Calculated properties

Crystal; Symmetry; System; experimental value; Theory; Result
HfO2; Pbcn, no. 60; ε_[001] = +1.5%, uniaxial; unstrained HfO2 (phase not stated): density = 10.2 g/cm³; HSE06 hybrid DFT; "cell parameter a 4.833 Å; unit cell dimension b 5.716 Å; cell length c 5.284 Å; crystal density 9.577 g/cm3; avg. NN distance r_NN 2.037 Å; shortest Hf–neighbor distance in the first coordination shell 2.037 Å"
TiNbCo3Al3; Pmm2; -; -; DFT-LDA; "electronic density of states near the Fermi level (within about 0.2 eV) 1.115 states/eV per atom; degree of spin polarisation around E_F -21.33 %; maximum site-projected spin moment 0.771 μB"
CdZr3C2; P63/mmc, no. 194; -; -; SOGGA; ΔE_f -0.7 eV/atom
BaPd2S4; P21/m, no. 11; -; -; TASK; computed energy band gap 1.3 eV
SrPdSn4; Cmcm, no. 63; using the CaPdSn4 cell parameters; -; DFT (PBEsol); computed energy band gap 0.0 eV
Ru2CoSi; F-43m, no. 216; using the Fe2CoSi cell parameters; -; HSEsol; magnetization M 1.0 μB/atom
ordered Mg0.75Hg0.25TiN2; P1, no. 1; -; -; DFT (PBEsol); effective mass of electrons 0.99 mₑ
CrIr3; P63/mmc, no. 194; ε_[0001] = +2.25%, uniaxial; -; DFT (PBEsol); "electronic density of states near the Fermi level (within about 0.2 eV) 0.799 states/eV per atom; degree of spin polarisation around E_F 31.97 %; maximum site-projected spin moment 0.850 μB; MAE per atom (> 0 for easy axis) -0.093 meV per atom; MCA energy density (+ easy axis, − easy plane) -1.097 MJ/m³; atomic orbital magnetic moment (most magnetic element) 0.058 μB"